Simulation summary

PET-OMAD-S (machine-learned potential) run on Lu₄B₃C₄ (space group P2/m), neutral vacant Lu site (VLu) (11-fold site), 44-atom cell, μi = μi(pure element) finished: defect formation enthalpy ΔHf = 5.6 eV
SOGGA run on ordered In₀.₈Ga₀.₂P₀.₆Sb₀.₄ (space group I4̄m2), neutral vacant P site (VP) (next to 2 Ga and 2 In), 30-atom cell, μi = μi(pure element) (remark: doubtful: it includes the strain energy of another functional's geometry) finished: defect formation enthalpy ΔHf = 2.5 eV
PBEsol run on CrCo₃ intermetallic (space group P4/mmm), neutral Co-on-Cr antisite defect (CoCr), 32-atom cell, Co-rich growth conditions finished: defect formation enthalpy ΔHf = 0.2 eV
HSE06 run on SrLaRu2Si2 (space group P4mm), neutral Ru-on-La antisite, 24-atom cell, from the pure elements (remark: doubtful: it includes the strain energy of another functional's geometry) finished: defect formation enthalpy ΔHf = 4.3 eV
PET-OMat-S (machine-learned potential) run on Ti2PdSi2 (space group P4/mbm), neutral Si-on-Ti antisite, 30-atom cell, from the pure elements finished: defect formation enthalpy ΔHf = 3.1 eV
HSE06 run on RuRhPt₂Al₄ intermetallic (space group P4mm), neutral vacant Al site (VAl) (next to 8 Pt), 32-atom cell, μi = μi(pure element) (remark: doubtful: it includes the strain energy of another functional's geometry) finished: defect formation enthalpy ΔHf = 1.6 eV
MS-PBEl run on Zr₂VCo₃ intermetallic (space group R3̄m), neutral vacant vanadium site (Va_V), 24-atom cell, μi = μi(pure element) (remark: doubtful: it includes the strain energy of another functional's geometry) finished: defect formation enthalpy ΔHf = 2.3 eV
PET-MAD-S 1.6 (machine-learned potential) run on Hf₂PtSe₃Te₃, neutral vacant Hf site (VHf) (next to 3 Se and 3 Te) in a sheet, 27-atom cell, μi = μi(pure element) finished: defect formation enthalpy ΔHf = 5.7 eV
r2SCAN+SOC run on YPt₂Ge (yttrium platinum germanide) (space group P6₃/mmc), neutral vacant Pt site (VPt), 32-atom cell, μi = μi(pure element) (remark: doubtful: it includes the strain energy of another functional's geometry) finished: defect formation enthalpy ΔHf = 1.4 eV
HSE06 run on Ta₄VN₅ (tantalum vanadium nitride) (space group P6̄m2), neutral vacant vanadium site (Va_V), 40-atom cell, μi = μi(pure element) (remark: doubtful: it includes the strain energy of another functional's geometry) finished: defect formation enthalpy ΔHf = 3.9 eV
vdW-DF-C09 run on CsKS (space group P4/nmm), neutral Cs vacancy, 24-atom cell, from the pure elements (remark: doubtful: it includes the strain energy of another functional's geometry) finished: defect formation enthalpy ΔHf = 3.5 eV
BEEF-vdW run on Hf₅Ga₂N₃ (hafnium gallium nitride) (space group R3̄m), neutral vacant Hf site (VHf) (site 3 of 3), 40-atom cell, μi = μi(pure element) (remark: doubtful: it includes the strain energy of another functional's geometry) finished: defect formation enthalpy ΔHf = 2.4 eV